First-principles data

AuPd<sub>3</sub>Sr<sub>2</sub>Ge<sub>4</sub> (P-4m2)
functional: r²SCAN
Drude plasma frequency: 4.94 eV
v<sub>F</sub>,rms: 6.64 ×10⁵ m/s
ρ<sub>0λ</sub> product: 13.9 ×10⁻¹⁶ Ω m²
smallest intraband plasma frequency: 3.21 eV
plasma frequency along the direction where it is highest: 5.61 eV
ρλ along the most favorable axis: 10.6 ×10⁻¹⁶ Ω m²

AlMg<sub>2</sub>La (F-43m)
functional: r²SCAN
Drude plasma frequency: 3.32 eV
v<sub>F</sub>,rms: 6.19 ×10⁵ m/s
ρ<sub>0λ</sub> product: 29.1 ×10⁻¹⁶ Ω m²

Au<sub>5</sub>Ba<sub>2</sub>Ge (Imm2)
functional: r²SCAN
Drude plasma frequency: 2.81 eV
v<sub>F</sub>,rms: 4.96 ×10⁵ m/s
ρ<sub>0λ</sub> product: 33.5 ×10⁻¹⁶ Ω m²
smallest intraband plasma frequency: 1.83 eV
plasma frequency along the direction where it is highest: 3.58 eV
ρλ along the most favorable axis: 23.3 ×10⁻¹⁶ Ω m²

PdNbTi<sub>2</sub> (P4/mmm)
functional: r²SCAN
Drude plasma frequency: 5.03 eV
v<sub>F</sub>,rms: 4.53 ×10⁵ m/s
ρ<sub>0λ</sub> product: 9.26 ×10⁻¹⁶ Ω m²
smallest intraband plasma frequency: 3.94 eV
plasma frequency along the direction where it is highest: 5.49 eV
ρλ along the most favorable axis: 7.76 ×10⁻¹⁶ Ω m²